[r2SCAN] InTa₂Se₄ (space group Imm2): magnetic moment per atom = 0.0 μB per atom
[r2SCAN] Pt₂AlO₆ (space group Pnnm): magnetic moment per atom = 0.1 μB per atom
[r2SCAN+D4] ScAsS₃ (space group P2₁/m): magnetic moment per atom = 0.0 μB per atom
[r2SCAN+rVV10] BaCdF₄ (space group Cmc2₁): magnetic moment per atom = 0.0 μB per atom
[r2SCAN+U] Sr₂CoTeO₆ (space group R3̄): magnetic moment per atom = 0.0 μB per atom
[r2SCAN] BaBi₂O₄ (space group C2/m): magnetic moment per atom = 0.0 μB per atom
[r2SCAN+D4] Au₂Sb₃ (space group P6₃/mmc): magnetic moment per atom = 0.0 μB per atom
[r2SCAN] Ti₃CBi (space group Cmcm): magnetic moment per atom = 0.0 μB per atom
[r2SCAN] gadolinium orthovanadate (space group I4₁/a): magnetic moment per atom = 0.0 μB per atom
[r2SCANh] Cs₃IO₅ (space group P4/nmm): magnetic moment per atom = 0.0 μB per atom
[r2SCAN+rVV10] Hf₅GaSn₃ (space group P6₃/mcm): magnetic moment per atom = 0.0 μB per atom
[r2SCAN] CsCuHfSe3 (space group Cmcm): magnetic moment per atom = 0.0 μB per atom